First-principles data

| Crystal | Space group | System | Method | Remark | Result |
|---|---|---|---|---|---|
| reaction NH3* + O* → NH2* + OH* on the Mo(321) surface | - | - | harmonic transition-state theory on rev-vdW-DF2 | this method missed its lab check on barriers | log10 of the reverse rate constant in s⁻¹ at 300 °C, per site at unit coverages 3.4 |
| amorphous gallium-zinc oxide (2:1 Ga:Zn) | - | Ga atom (neighbours O at 1.82, 1.83, 1.84 and 1.90 Å; nearest metal Ga at 3.05 Å; 4.78 Å from the defect) at an O vacancy holding one H (charge 0; as H on metal; the missing O was bonded to 3 Ga; nearest metals Ga at 1.6 Å, Ga at 1.9 Å, Ga at 2.1 Å, Ga at 3.6 Å and Ga at 3.6 Å) | HSE06 on r2SCAN geometries | not checked against measurements; a learned potential made the glass; this method's Ga and In couplings were 30 to 70% too small in two measured radicals; the isotropic part lacks core polarization; this form is never the stable one in HSE06 | ⁶⁹Ga isotropic HFC constant 57.8 MHz; smallest-magnitude ⁶⁹Ga A-tensor principal value 55.8 MHz; intermediate-magnitude principal component of the gallium-69 hyperfine interaction 56.0 MHz; principal ⁶⁹Ga hyperfine coupling constant of largest magnitude 61.6 MHz |
| BF3 on fluorinated m-HfO2(001) (7.6 bridging F/nm²) | - | intact molecule, surface coverage 0.95 nm^-2 | RPBE-D3//r2SCAN+rVV10 | not checked against measurements; one of several forms of this termination; the surface is metastable, as it has a lower form | adsorption energy E_ads (negative = exothermic) -0.69 eV |
| the reaction cyclo[CH2CH2CH2CH2CH2]* → cyclo[CH2CH2CH2CH2CH]* + H* on Cu(111) | - | - | harmonic transition-state theory on r2SCAN+rVV10//rev-vdW-DF2 | the same calculation in rev-vdW-DF2 missed its lab check on barriers | log10 of the rate constant of the forward reaction in s⁻¹ at 200 °C -1.0; log10 of the rate constant of the forward reaction in s⁻¹ at 300 °C 1.3; log10 of the rate constant of the forward reaction in s⁻¹ at 400 °C 2.9; log10 of the reverse rate constant in s⁻¹ at 300 °C, per site at unit coverages 8.2; log10 of the reaction probability per gas-surface collision at 300 °C -9.4 |
| polar orthorhombic (Pca21) Hf0.5Zr0.5O2 with Gd on 6.25% of the cation sites and compensating vacancies on 1.56% of the O sites | - | (111) film, -3% biaxial strain, Hf15Zr15Gd2O63 SQS cell, single domain, axis 1 = long axis, axis 3 ∥ P (fluorite reference) | PBEsol | not checked against measurements | C11 401 GPa; C22 387 GPa; C33 374 GPa; C23 136 GPa; C13 152 GPa; C12 182 GPa |
| tungstenite (WS2) | P6_3/mmc | Pd incorporated on the W sublattice | DD-RSH-CAM | - | shortest Pd–S bond length, q = 0 2.31 Å; palladium displacement from the lattice site in the 0 charge state 0.53 Å; shortest Pd–S bond length, q = -1 2.30 Å; palladium displacement from the lattice site in the -1 charge state 0.56 Å; shortest Pd–S bond length, q = -2 2.30 Å; palladium displacement from the lattice site in the -2 charge state 0.59 Å |
| dangling bond on a Si atom back-bonded to three Si atoms, with F added, near the interface between HfO2 and Si(001) | - | 0.6 Å deep in Si, interface 1, top HfO2/Si(001) interface | r2SCAN | one site in one model; the site was built around H, so may be tight; a lower structure may be missing; not checked against measurements | ΔE_rxn for passivation (ref. molecular F2, EF at Si midgap, neg. = exothermic) -4.61 eV; reaction energy for passivation by HF with release of 1/2 H2 (EF at Si mid-gap, negative = exothermic) -1.79 eV |
| the gas-phase dissociative electron attachment e⁻ + Mg(OH)(OtBu) → Mg(OH)⁻ + OtBu | - | - | r2SCAN-D4//ωB97X-D3(BJ) | not checked against measurements | 0 K thermochemical threshold energy 2.86 eV |
| methylated amorphous SiO2 (a model of SiOCH), with 2.8 Si-CH3 and 1.4 OH per nm² | - | reaction RuCpEt(CO)2 → Ru(C5H5)Et(CO)* + CO (RuCpEt(CO)2 = dicarbonyl(cyclopentadienyl)(ethyl)ruthenium), 1.45 nm² cell | HSE06-D3(BJ)//r2SCAN+rVV10 | r2SCAN+rVV10 missed its lab check on barriers; one patch of a glass that a learned potential made; the slab may have a lower form | activation energy Ea referenced to the adsorbed state 2.25 eV; transition-state energy referenced to the reactants at infinite separation 1.40 eV |
| one added water molecule (whole or as two hydroxyls) in amorphous In-Ga-Zn oxide (In:Ga:Zn = 3:1:1) | - | mean over sites beside voids | DD-PBE0 | a learned potential made the glass; not checked against measurements, and a related check on crystals missed | reaction energy for dissociation of the molecule into two hydroxyls -0.50 eV |
| C substituting for Si at the (131) twin boundary in C54 TiSi2 | - | 2.74 solute atoms per nm², with a the shortest axis and c the longest | r2SCAN | - | nearest-neighbor C-Si distance (shortest) 1.81 Å; nearest-neighbor C-Ti distance (shortest) 2.08 Å; Bader charge of the C solute -2.44 e; change in grain boundary normal expansion with respect to the clean boundary 0.02 Å |
| wurtzite BeO | P6_3mc | Sb incorporated on the Be sublattice, q = +1, defect density 1×10²⁰ cm⁻³, without phonon-carrier scattering, orientational average | r2SCAN + T-matrix and Boltzmann transport | this method missed its lab check on dopants that give free carriers | LTC at 300 K with the defect modelled solely by its mass difference ΔM 183 W m⁻¹ K⁻¹ |
| an intermediate of the gas-phase silylation Ir(acac)(CO)2 + Si2H6 → Ir(SiH3)(CO)2 + SiH3OC(CH3)(CHC(CH3)(O)) | - | singlet, whose only reacting bonds are the old Ir-O and the new Ir-Si; acac: acetylacetonate | r2SCAN-D4//ωB97X-D3(BJ) | not checked against measurements | 298 K enthalpy referenced to the isolated reactants -60.2 kJ/mol |
| In2O3 (amorphous) | - | O atom (bonded to 4 In; 3.04 Å from the defect) at an O vacancy (charge 0; the missing O was bonded to 3 In; nearest metals In at 1.7 Å, In at 2.1 Å, In at 2.3 Å, In at 3.3 Å and In at 4.0 Å) | HSE06 on r2SCAN geometries | such values missed their lab check; a learned potential made the glass; the structure isn't a minimum in HSE06; it may ionize in a larger cell | nuclear quadrupole coupling constant C_Q of ¹⁷O -1.53 MHz |
| gas-phase electron-impact dissociative ionization e + PH2(NCO) → PH(NCO)⁺ + H + 2e | - | - | B2GP-PLYP-D3(BJ)//ωB97X-D3(BJ) | not checked against measurements | 0 K thermochemical threshold energy 11.68 eV |
| gaseous Ni(CH2CHCH2)2 | - | - | PBE0-D3(BJ) | - | minimum Ni–C distance between the central atom and the ligands 1.957 Å; d_max(Ni-C), central Ni to ligand C 1.997 Å; IAO atomic charge at the Ni center 0.78 e; partial atomic charge of the central Ni by Bader partitioning 0.54 e |